Calculated properties

| Compound | Symmetry | Case | Theory | Remark | Result |
|---|---|---|---|---|---|
| amorphous Si₃N₄ with 4.3 NH₂ and 4.3 NH per 100 Å² of surface | - | reaction N-H* + Mo(NtBu)2(NMe2)2 → N-Mo(NtBu)2(NMe2)* + HNMe2 (Mo(NtBu)2(NMe2)2 = bis(tert-butylimido)bis(dimethylamido)molybdenum) at a full inhibitor layer of acetic acid (bound by AcOH + NH2* → C2H3O2* + NH3; 4.3 per nm²), 1.16 nm² cell | optB88-vdW//r²SCAN+rVV10 | not checked against measurements; an unconfirmed saddle; crowded by its periodic images; its edge-sharing tetrahedra may be unusually reactive; one patch of a glass that a learned potential made; the slab has a lower form | E_a from the adsorbed state 2.22 eV |
| a-InGaZnO (In:Ga:Zn = 3:2:1) with one O atom replaced by N | - | at an O site originally bonded to Ga at 1.85 Å, Ga at 1.88 Å, In at 2.20 Å | HISS | a learned potential made the glass; not checked against measurements, and a related check on crystals missed; one site in one model | reaction energy for filling the oxygen vacancy with ½N₂ (charge state 0 → -1, Fermi level at the CBM, negative if favorable) -0.47 eV; reaction energy for filling the oxygen vacancy with ½N₂ (charge state +2 → -1, Fermi level at the CBM, negative if favorable) -0.52 eV |
| BC adsorbed on the (101̄2) facet of NbSi₂ with Si as the terminating layer | - | - | r²SCAN+rVV10//rev-vdW-DF2 | the same calculation in rev-vdW-DF2 missed its lab check | ΔE_f (vs. BH₃(g), CH₄(g), H₂(g)) 0.34 eV |
| non-crystalline Al₂O₃ with 7.2 surface OH groups per square nanometer | - | reaction Mo(C6H6)2 → Mo(C6H6)* + C6H6 at a full inhibitor layer of acetylacetone (enol) (bound by Hacac + OH* → C5H7O2* + H2O; 3.6 per nm²), less one molecule per cell,, 1.11 nm² cell, gas at 10 Pa | transition-state theory on optB88-vdW//r²SCAN+rVV10 | not checked against measurements; a lower path may exist; from a constrained structure, not a true saddle; one patch of a glass that a learned potential made; the constraint may raise the top; the slab has a lower form; the true top may be higher; with estimated vibrations | log k (base 10, k in s⁻¹) for the surface reaction from the adsorbed state at 250 °C -7.9 |
| C | Fd-3m | Hg on C's site, in its lowest form at each charge | r²SCAN | the spin is unsure | P_min (q = 0), lowest principal value of the elastic dipole tensor P_ij (P > 0 for expansion) 42.9 eV; intermediate eigenvalue of the elastic dipole tensor in charge state 0 (positive for lattice expansion) 43.3 eV; largest principal value of the elastic dipole tensor in charge state 0 (positive for lattice expansion) 58.3 eV |
| Pb at the Σ5 (210)[001] symmetric tilt grain boundary in fcc Al | - | substituting for Al 2.0 Å from the boundary plane, one solute atom per 0.89 nm² | r²SCAN | this method missed its lab check | E_seg relative to a substitutional site in bulk Al (negative if bound) -0.92 eV |
| gaseous Ge(OH)(Me-amd) | - | name: (N,N'-dimethylacetamidinato)(hydroxo)germanium | ωB97M-V without VV10//ωB97X-D3(BJ) | not checked against measurements | isotropic static electronic polarizability 15.5 Å^3 |
| the gas-phase dissociation Rh(CO)(CNMe) → Rh(CNMe) + CO | - | CNMe: methyl isocyanide | ωB97M-V//ωB97X-D3(BJ) | not checked against measurements | bond dissociation energy (BDE) at 0 K 1.69 eV |